Formula  Symmetry  Case  Method  Result
ZnCdSc$_4$O$_8$  F$\bar{4}$3m, #216  -  DFT (r2SCAN)  a 8.867 angstrom
Cu$_2$Ni$_3$La  P6/mmm, #191  Co$_\text{Cu}$, 1/12 substitution  DFT (r2SCAN)  a 5.044 angstrom; length of lattice vector c 3.933 angstrom; average bond length at the dopant site (6 nearest neighbors) 2.430 angstrom; relative change in mean atomic volume -0.052 %